Simulation summary

gaseous TiFCl, name: chlorofluorotitanium | CCSD(T)//ωB97X-D3(BJ) | vertical ionization potential: 8.20 eV
gaseous SbCl2(NHMe), name: dichloro(methylamido)antimony | PBE0-D3(BJ)//ωB97X-D3(BJ) (remark: not checked against measurements) | vertical ionization potential: 9.27 eV | adiabatic electron affinity: 1.57 eV | anion vertical detachment energy: 2.77 eV
gaseous Nb(OH), name: hydroxoniobium | B2GP-PLYP-D3(BJ)//ωB97X-D3(BJ) (remark: not checked against measurements) | vertical ionization potential: 6.76 eV | AIE: 6.43 eV | vertical first electron affinity: 0.63 eV | adiabatic electron affinity: 0.67 eV | anion vertical detachment energy: 0.69 eV
gaseous SiHClBr, name: bromochlorosilyl radical | CCSD(T)//ωB97X-D3(BJ) (remark: not checked against measurements) | vertical ionization potential: 8.76 eV | vertical first electron affinity: 1.58 eV | adiabatic electron affinity: 2.47 eV | anion vertical detachment energy: 3.19 eV
gaseous LaCl2, name: lanthanum dichloride | r2SCAN-D4//ωB97X-D3(BJ) | vertical ionization potential: 6.04 eV
gaseous MoMe, name: methylmolybdenum | r2SCAN-D4//ωB97X-D3(BJ) (remark: not checked against measurements) | vertical ionization potential: 7.58 eV | AIE: 7.55 eV | vertical first electron affinity: 0.33 eV | adiabatic electron affinity: 0.36 eV | anion vertical detachment energy: 0.34 eV
gaseous Fe(OH), name: hydroxoiron | PBE0-D3(BJ)//ωB97X-D3(BJ) (remark: not checked against measurements; a ground state's spin is unsure) | vertical ionization potential: 7.72 eV | AIE: 7.60 eV | vertical first electron affinity: 1.01 eV | adiabatic electron affinity: 1.09 eV
gaseous MoH2, name: molybdenum dihydride | PBE0-D3(BJ)//ωB97X-D3(BJ) (remark: not checked against measurements) | vertical ionization potential: 8.33 eV | ionization energy (adiabatic, cation rearranged): 7.12 eV | vertical first electron affinity: 0.32 eV | adiabatic electron affinity: 0.99 eV | anion vertical detachment energy: 2.21 eV